With RPBE, we obtain for O-vacancy defect near the interface of an amorphous HfO$_2$ film on amorphous SiO$_2$ (model #2) (5.4 Å into the amorphous HfO2 from interface 1, total charge 0, reaction: among the atoms of the O vacancy + H2, a step that breaks Hf-H, Hf-H, Hf-H and Hf-O and forms Hf-H, Hf-H, Hf-O, Hf-H and Hf-O) (remark: one path at one site in one model; a more direct path may be much lower; not checked against measurements) an E$_{TS}$ − E$_{IS}$ of 0.99 eV and a reverse energy barrier of 0.96 eV.